{"compound": "Cd2K2Si2O7", "space_group": "P-31m, #162", "method": "r2SCAN", "n-type DOS effective mass [m_0]": 0.42, "CB effective density of states at 300 K [cm^-3]": 6.8e+18, "energy offset of the second conduction band from the first [eV]": 3.43, "effective mass of holes [m_0]": 2.4, "hole density-of-states effective mass [m_0]": 4.4, "effective density of states in the valence band at 300 K [cm^-3]": 2.3e+20}
{"compound": "FeScF6", "space_group": "R-3", "method": "r²SCAN+U", "n-type DOS effective mass [m_0]": 45, "CB effective density of states at 300 K [cm^-3]": 7.5e+21, "energy separation to the next conduction band of the same spin [eV]": 0.00, "effective mass of holes [m_0]": 21, "hole density-of-states effective mass [m_0]": 21, "effective density of states in the valence band at 300 K [cm^-3]": 2.4e+21}